Computed values

With DFT (PBE), we obtain for the (11-20) surface of CoCu [P-6m2] (7.5 Å film) a work function of 4.4 eV.
Calculations on the neutral point defect Se_S (site 3 of 5) in a sheet of TiSn3S7Se (36-atom simulation cell, with respect to the elemental phases) with r2SCAN meta-GGA yield a defect formation energy of 0.2 eV.
With HSE06@PBE, we obtain for an isolated sheet of brucite-type H2ZnO2 (N = 3 layers) a calculated smallest direct gap of 4.295 eV.
With SevenNet-l3i5 (machine-learned potential), we obtain for GeSi2C2Sn [P3m1] an energy of formation of 0.4 eV per atom.
Calculations on the (100) surface of Mg3Zn2O5 [C2/m] (4.3 Å film) with DFT (PBEsol) yield an ionization potential of 4.2 eV.
When CdSe (wurtzite, P63mc) is measured, the ionisation energy is 6.62 eV (photothreshold). Calculations on the (10-10) surface plane of wurtzite cadmium selenide [P63mc, hexagonal] (film thickness 7.4 Å) with HSE06@PBE yield an ionization potential of 6.2 eV.
With r2SCAN+rVV10, we obtain for Pt2CoNiCu4Al8 [Fmm2, orthorhombic] a density of states within about 0.4 eV of the Fermi level of 0.287 states/eV per atom.
With DFT (PBE), we obtain for the neutral point defect V_Ta in TaNbN [P31m, trigonal] (27-atom simulation cell, with respect to the elemental phases) a defect formation energy of 2.6 eV.
Calculations on B2 HfRu with WC yield a density of states within about 0.2 eV of the Fermi level of 0.225 states/eV per atom.
With SevenNet-l3i5+D3(BJ) (machine-learned potential), we obtain for BiSb3Se4Te2 [Pm, monoclinic] a bulk modulus of 37 GPa.
With PET-OMat-S (machine-learned potential), we obtain for the (11-20) surface of HgZnS2 [R3m] (4.0 Å film) a surface energy of 0.2 J/m².
Calculations on NbMoN2 [P-6m2, hexagonal] with DFT (PBEsol) yield a volume of 10 Å³ per atom.
With PBE+D3(BJ), we obtain for an isolated sheet of HfSeTe [P3m1, trigonal] (layer count 1) a work function of 4.7 eV.
With DFT (PBE), we obtain for the (111) surface plane of delta-titanium hydride (film thickness 12.8 Å) a density of states within about 0.2 eV of the Fermi level of 0.715 states/eV per atom.
With DFT (PBEsol), we obtain for SrZn2Cu3 [P6/mmm, hexagonal] a calculated band gap of 0.0 eV.
With HSE06@PBE, we obtain for Zn2PI [R3m, rhombohedral] a calculated band gap of 1.8 eV.
With DFT (PBE), we obtain for the (010) surface plane of BiSb3SeTe5 [Cm, monoclinic] (film thickness 4.3 Å) a calculated smallest direct gap of 1.505 eV.
With MACE-MPA-0 (machine-learned potential), we obtain for the neutral point defect V_C (site 2 of 4) in TaNb2C3 [P2/m, monoclinic] (24-atom simulation cell, with respect to the elemental phases) a defect formation energy of 0.1 eV.
With PBE+D3, we obtain for the (110) surface plane of Cs2RbI3 [I4/mmm, tetragonal] (film thickness 11.3 Å) a calculated smallest direct gap of 3.809 eV.
With DFT (PBE), we obtain for the neutral point defect V_In (site 2 of 2) in YSc5In2N8 [R3m, rhombohedral] (supercell size: 48 atoms) (remark: doubtful: the moment doesn't fit the electron count, so bands are partly filled on this k-mesh) a net spin moment of the cell of 0.875 μB and a largest spin moment on one atom of 0.086 μB.
Calculations on CuPt-ordered AlGaAs2 with DFT (PBEsol) yield a calculated band gap of 0.8 eV.
With PET-MAD-S 1.6 (machine-learned potential), we obtain for the neutral point defect Pd_S in palladium disulfide [Pbca, orthorhombic] (supercell of 24 atoms, under sulfur-rich conditions) (remark: doubtful: it relaxed to a cell whose proportions differ from the given one's by over 8%) a defect formation energy of 3.0 eV.
With DFT (PBEsol), we obtain for V substituting for Mn (next to 4 Fe and 4 Mn) in Mn3Fe3Co2 [P-4m2] (1 in 12) (remark: doubtful) a substitution energy of -0.8 eV.
With HSE06 hybrid DFT, we obtain for RbNaH2O2 [Pm, monoclinic] (at a (001) biaxial strain of +1%, indices referred to the ordered structure's axes) a calculated widest gap near the Fermi level of 4.106 eV and a calculated gap between filled and empty levels of 4.106 eV.
With DFT (PBEsol), we obtain for the neutral point defect V_In (site 1 of 3) in Sc3In3GaN7 [Cm, monoclinic] (supercell size: 42 atoms) a mean outward shift of the defect site's first shell of neighbours of 0.139 Å and a largest shift of a host atom of 0.181 Å.
Calculations on the (001) surface plane of rock-salt lithium fluoride (film thickness 10.0 Å) with DFT (PBEsol) yield a mean distance to the nearest neighbour of 1.989 Å, a distance between the film's outermost nuclei of 8.077 Å and a shortest distance between two atoms of 1.969 Å.
As measured, undoped BN (cubic, F-43m) has a band gap of 6.4 eV. Calculations on the point defect Si_B in zinc-blende boron nitride (1 of 27 replaced) with LDA+U yield a calculated widest gap near the Fermi level of 4.145 eV and a calculated gap between filled and empty levels of 0.000 eV.
Calculations on a (110) slab of gallium phosphide (around 8 angstroms thick, outermost phosphorus swapped out for arsenic) with vdW-DF-C09 yield an ionization potential of 5.0 eV.
Calculations on Sr2HfZrO6 [I4/m, tetragonal] with DFT (PBEsol) yield an energy of formation of -3.5 eV per atom.
Calculations on the (100) surface plane of lithium metagermanate [Cmc21, orthorhombic] (film thickness 14.4 Å) with SevenNet-l3i5 (machine-learned potential) yield a surface energy of 0.6 J/m².
Calculations on EuIn2As2 [P63/mmc, hexagonal] with DFT (PBEsol) (remark: doubtful) yield a density of states within about 0.4 eV of the Fermi level of 0.630 states/eV per atom and a spin polarisation near the Fermi level of 76.26 %.
Calculations on Ge3Sn3P8 [P-6] with DFT (PBE) yield an energy of formation of 0.1 eV per atom.